Simulation summary

formula  system  method  remark  result
reaction HCOOH* → HCO* + OH* on Ru(10-15) precovered with 1.2 dmbd per nm²  1.69 nm² cell, dmbd: 2,3-dimethylbutadiene  harmonic transition-state theory on r²SCAN+rVV10//rev-vdW-DF2  the same calculation in rev-vdW-DF2 missed its lab check on clean surfaces' barriers; an adsorbed state may be short-lived  log10 of the forward rate constant in s⁻¹ (200 °C) 8.8; log10 of the forward rate constant in s⁻¹ (300 °C) 9.6; log10 of the forward rate constant in s⁻¹ (400 °C) 10.2
reaction MoH2(cyclo[CCHCHCHCH])(Cp)* → MoH2(Cp)* + cyclo[CCHCHCHCH]* on Mo/Si-terminated tetragonal MoSi2(110)  -  harmonic transition-state theory on RPBE//rev-vdW-DF2  an adsorbate's ring lies on the surface, and has nearly left its metal  log10 of the forward rate constant in s⁻¹ (200 °C) -2.4; log10 of the forward rate constant in s⁻¹ (300 °C) 0.4; log10 of the forward rate constant in s⁻¹ (400 °C) 2.4
the reaction Al(C2H5)(Cp)* → Al(C2H5)* + (Cp)* on Al/Cu-terminated η2-CuAl(001) (axes b < c < a)  -  harmonic transition-state theory on RPBE//rev-vdW-DF2  -  log10 of the forward rate constant in s⁻¹ (200 °C) 12.0; log10 of the forward rate constant in s⁻¹ (300 °C) 12.0; log10 of the forward rate constant in s⁻¹ (400 °C) 12.1; log10 of the backward rate constant in s⁻¹ (300 °C, per site at unit coverages) 5.5
the reaction Rh(hfac)(CO)2* + O* → Rh(CO)2* + CF3C(O)2CHC(CF3)O* on Rh(111) precovered with 7.6 O per nm²  1.57 nm² cell, hfac: hexafluoroacetylacetonate  harmonic transition-state theory on RPBE//rev-vdW-DF2  the layer rearranges into a higher form than its reference, and a lower one may exist; the layer has a lower arrangement that the search missed; the search may have missed a lower arrangement of the layer; the barrier may be too low, as DFT didn't follow the whole path; DFT didn't follow the whole path; may be too fast, as any rise to the separated fragments isn't counted  log10 of the forward rate constant in s⁻¹ (200 °C, per site at unit coverages) -18.9; log10 of the forward rate constant in s⁻¹ (300 °C, per site at unit coverages) -13.5; log10 of the forward rate constant in s⁻¹ (400 °C, per site at unit coverages) -9.8
reaction Ir(Me-amd)(CO)2* → Ir(Me-amd)(CO)* + CO* on Ir(111) precovered with 6.2 CH3 per nm²  1.61 nm² cell, Me-amd: N,N'-dimethylacetamidinate  harmonic transition-state theory on optB88-vdW//rev-vdW-DF2  the same calculation in rev-vdW-DF2 missed its lab check on clean surfaces' barriers; may be too fast, as any rise to the separated fragments isn't counted  log10 of the forward rate constant in s⁻¹ (200 °C) 10.1; log10 of the forward rate constant in s⁻¹ (300 °C) 10.7; log10 of the forward rate constant in s⁻¹ (400 °C) 11.2; log10 of the reaction probability per collision from the gas (300 °C, if the layer doesn't block it) 0.0
the reaction AlClI2* → AlI2* + Cl* on Al/Cu-terminated θ-CuAl2(101)  -  harmonic transition-state theory on RPBE//rev-vdW-DF2  -  log10 of the forward rate constant in s⁻¹ (200 °C) 10.5; log10 of the forward rate constant in s⁻¹ (300 °C) 10.9; log10 of the forward rate constant in s⁻¹ (400 °C) 11.1; log10 of the backward rate constant in s⁻¹ (300 °C, per site at unit coverages) 11.4; log10 of the reaction probability per collision from the gas (300 °C) 0.0
HI dissociation (HI* → H* + I*) on Al/Ni-terminated NiAl(110) carrying 7.5 preadsorbed I per square nanometre  0.94 nm² surface supercell  harmonic transition-state theory on RPBE//rev-vdW-DF2  the barrier may be too high, as the path starts above the reactants' lowest state; the layer rearranges into a higher form than its reference, and a lower one may exist  log10 of the forward rate constant in s⁻¹ (200 °C) 2.0; log10 of the forward rate constant in s⁻¹ (300 °C) 3.8; log10 of the forward rate constant in s⁻¹ (400 °C) 5.1; log10 of the reaction probability per collision from the gas (300 °C, if the layer doesn't block it) -11.5
the reaction HCHO* → CH2* + O* on Mo(110) precovered with 1.7 PhEt per nm²  1.75 nm² cell, PhEt: ethylbenzene  harmonic transition-state theory on rev-vdW-DF2  this method missed its lab check on clean surfaces' barriers; the search may have missed a lower arrangement of the layer  log10 of the forward rate constant in s⁻¹ (200 °C) 9.0; log10 of the forward rate constant in s⁻¹ (300 °C) 9.8; log10 of the forward rate constant in s⁻¹ (400 °C) 10.3; log10 of the backward rate constant in s⁻¹ (300 °C, per site at unit coverages) -5.5
SiCl$_4$* → SiCl$_3$* + Cl* on Si-terminated TaSi$_2$(10$\bar{1}$2) with 7.9 Cl nm⁻² preadsorbed  1.53 nm² surface supercell  harmonic transition-state theory on RPBE//rev-vdW-DF2  the surface itself rearranges; the layer rearranges into a lower form than its reference; the layer has a lower arrangement that the search missed; the barrier may be too high, as the path starts above the reactants' lowest state; counts from the reactant's rearranged layer; the top may be too high, as its layer is in a higher form than the reactant's; may include a further rebuilding of the surface; DFT didn't follow the whole path; may be too fast, as any rise to the separated fragments isn't counted; the reactant is unbound in this method, so this means little  log10 of the forward rate constant in s⁻¹ (200 °C) -22.5; log10 of the forward rate constant in s⁻¹ (300 °C) -16.5; log10 of the forward rate constant in s⁻¹ (400 °C) -12.3
dissociation of adsorbed NH into adsorbed H and N on Pt(111)  -  harmonic transition-state theory on optB88-vdW//rev-vdW-DF2  the same calculation in rev-vdW-DF2 missed its lab check on barriers  log10 of the forward rate constant in s⁻¹ (200 °C) 0.5; log10 of the forward rate constant in s⁻¹ (300 °C) 2.8; log10 of the forward rate constant in s⁻¹ (400 °C) 4.4; log10 of the backward rate constant in s⁻¹ (300 °C, per site at unit coverages) 4.8
H loss from SiH$_2$I$_2$* to give SiHI$_2$* and H* on the Si-terminated (110) facet of Mo$_3$Si already carrying 5.9 I adatoms per nm²  1.35 nm² surface supercell  harmonic transition-state theory on optB88-vdW//rev-vdW-DF2  the same calculation in rev-vdW-DF2 missed its lab check on clean surfaces' barriers; the layer rearranges into a higher form than its reference, and a lower one may exist  log10 of the forward rate constant in s⁻¹ (200 °C) -0.2; log10 of the forward rate constant in s⁻¹ (300 °C) 1.9; log10 of the forward rate constant in s⁻¹ (400 °C) 3.4; log10 of the backward rate constant in s⁻¹ (300 °C, per site at unit coverages) 10.7
the reaction CH3N(CH3)CH2CH2NCH3* → CH3N(CH3)CH2CH2NCH2* + H* on Al-terminated Ni2Al3(10-11)  -  harmonic transition-state theory on optB88-vdW//rev-vdW-DF2  the same calculation in rev-vdW-DF2 missed its lab check on barriers; the barrier may be too low, as DFT didn't follow the whole path  log10 of the forward rate constant in s⁻¹ (200 °C) 3.3; log10 of the forward rate constant in s⁻¹ (300 °C) 5.0; log10 of the forward rate constant in s⁻¹ (400 °C) 6.2; log10 of the backward rate constant in s⁻¹ (300 °C, per site at unit coverages) 1.7